Computed values

Compound, Case, Method, Remark, Areal density of O(film)–Si(electrode) contacts [per nm²], d_min(O_film–Si_electrode) [Å], ⟨d⟩ of O(film)–Si(electrode) contacts [Å], Areal density of Hf(film)–Si(electrode) contacts [per nm²], d_min(Hf_film–Si_electrode) [Å], ⟨d⟩ of Hf(film)–Si(electrode) contacts [Å]
"MFM capacitor at 0 V (ferroelectric: Pca21 Hf0.5Zr0.5O2 (001), both electrodes: Si-terminated CoSi2 (001))", "8 cation planes thick, ordered alloy, fluorite-type CoSi2 strained to fit the film, abrupt single-domain model, polarization counted from cubic fluorite, with 1/2 N added for each outermost cation at its top interface, polarized away from the top interface, at the interface that the polarization points toward", r2SCAN+rVV10, not checked against measurements; the electrode is strained by up to 5.1%, 7.6, 1.73, 1.73, 15.1, 2.81, 2.95